Computed values

With r2SCAN with HSE06 band edges, we obtain for a Pt₂Ge/Ge (111) Schottky junction an electron barrier of 0.731 eV and a hole barrier of -0.0780 eV.